Computed values

AcCs2LaSSe3 in Pm, No. 6
functional: DFT-PBEsol
remark: doubtful
hole conductivity effective mass (directional harmonic mean): 0.623 mₑ

Cu2GaMg in P4/mmm, No. 123, +1.2% shear deformation between [100] and [001]
functional: hybrid DFT (HSE06)
density of states within about 0.2 eV of the Fermi energy: 0.233 states/eV per atom
Fermi-surface average of vF: 11.81 10⁵ m/s
strain energy: 0.308 meV atom⁻¹
shear stress σs: 0.679 GPa

Cl6MgSn in R-3, No. 148
functional: DFT-PBEsol
single-crystal elastic constant C13: 19.92 GPa
single-crystal elastic constant C33: 61.64 GPa
single-crystal elastic constant C44: 23.63 GPa
isotropic Poisson ratio (VRH): 0.216
aggregate compressional wave velocity VP: 4.023 km s⁻¹
polycrystalline transverse sound velocity: 2.421 km s⁻¹

Al5Ta in Cm, No. 8
functional: r2SCAN+D3(BJ)+SOC
calculated band gap: 0.0 eV

InPS3Se in P1, No. 1, +1.5% axial strain in the [001] direction
functional: DFT-PBEsol
strain energy: 0.503 meV atom⁻¹
uniaxial normal stress (compression negative): 0.442 GPa

CuGa3As2Se2 in P-4m2, at 1.5 GPa
functional: PET-MAD-S 1.6 (machine-learned potential)
lowest zone-center optical phonon frequency (negative if imaginary): 57.51 cm^-1

BaLu2O3 in P-3m1
functional: DFT (r2SCAN)
density of states within about 0.2 eV of the Fermi energy: 0.302 states/eV per atom
VRH shear modulus G: 63.58 GPa
VRH-averaged elastic modulus E: 150.6 GPa
single-crystal elastic constant C11: 167.1 GPa
single-crystal elastic constant C12: 33.86 GPa
single-crystal elastic constant C13: 41.63 GPa

AgNaS4SnZn in I-4, No. 82
functional: DFT-PBEsol
remark: doubtful
static dielectric constant: 9

Al2IrPt in I-4m2, No. 119
functional: MS-PBEl
formation energy from the elements: -0.8 eV per atom

Li2NaP2Y in P-3m1, No. 164, in the unit cell of NaLi2AcP2
functional: DFT-PBEsol
calculated band gap: 0.6 eV

LuMoN3 in Cmcm, No. 63
functional: mBEEF
hole conductivity effective mass (directional harmonic mean): 0.682 mₑ

BePbSb2 in I-42d, +1% biaxial strain in the (100) plane
functional: DFT-PBEsol
lowest zone-center optical phonon frequency (negative if imaginary): 40.79 cm^-1